Computed values

Task: estimate the SevenNet-l3i5 (machine-learned potential) result for CuSr2 [I4/mmm, No. 139].
Answer: K_0 22 GPa

Task: estimate the PET-OMAD-S (machine-learned potential) result for Ru2NbV3 [P4/mmm, No. 123].
Answer: K_0 217 GPa

Task: estimate the WC result for Mg2SeTe [R-3m].
Answer: K_0 53 GPa

Q: What does DFT-PBEsol give for AgO (silver(I,III) oxide) [P4_2/mmc, No. 131]?
A: The K_0 is 122 GPa.

Q: What does hybrid DFT (HSE06) give for LaW2Al4 [I4/mmm]?
A: The K_0 is 144 GPa.

Task: estimate the MACE-MPA-0 (machine-learned potential) result for RhCr [P4/mmm, No. 123].
Answer: K_0 185 GPa

Q: What does DFT-PBEsol give for ScY3O [Pm-3m, No. 221]?
A: The K_0 is 72 GPa.

Task: estimate the PET-OMAD-S (machine-learned potential) result for ScAlN2 [P4/nmm].
Answer: K_0 215 GPa

Task: estimate the PBEsol+D3 result for ordered InP0.75As0.25 [P3m1, No. 156].
Answer: K_0 67 GPa

Q: What does PET-MAD-S 1.6 (machine-learned potential) give for Au4CuY [R3m, No. 160]?
A: The K_0 is 118 GPa.

Task: estimate the DFT-PBEsol result for AlTiY [P4/nmm, No. 129].
Answer: K_0 74 GPa

Q: What does PET-OMat-S (machine-learned potential) give for PtCa4 [P2/m, No. 10]?
A: The K_0 is 20 GPa.

Q: What does PET-OMAD-S (machine-learned potential) give for ScInN2 [R-3m]?
A: The K_0 is 184 GPa.

Task: estimate the DFT-PBEsol result for LuSbO4 [C2/c].
Answer: K_0 161 GPa

Task: estimate the DFT-PBEsol result for InAsO3 [R3m].
Answer: K_0 82 GPa

Task: estimate the PET-OMAD-S (machine-learned potential) result for Ca6SeS5 [C2/m, No. 12].
Answer: K_0 59 GPa

Q: What does DFT-PBEsol give for ZnSiN2 [R-3m]?
A: The K_0 is 252 GPa.

Task: estimate the PET-OMAD-S (machine-learned potential) result for HgCdS2 [P3m1].
Answer: K_0 59 GPa

Task: estimate the PET-MAD-S 1.6 (machine-learned potential) result for ordered Ga0.25Al0.75As0.75Sb0.25 [P3m1, No. 156].
Answer: K_0 62 GPa

Q: What does DFT (LDA) give for AlLa2Mg [Fm-3m, No. 225]?
A: The K_0 is 47 GPa.

Task: estimate the optPBE-vdW result for Zr2PSeS [P2/m, No. 10].
Answer: K_0 42 GPa

Q: What does DFT (r2SCAN) give for CoAuK2O4 [Pm, No. 6]?
A: The K_0 is 38 GPa.

Task: estimate the AM05 result for CdSiF6 [Fm-3m].
Answer: K_0 79 GPa

Task: estimate the MACE-MPA-0 (machine-learned potential) result for ZnCdHg3STe4 [Cm].
Answer: K_0 37 GPa